Simulation summary

PBEsol run on MnNi2 (C2/m) (remark: not the ground state) finished: volume = 11 Å³ per atom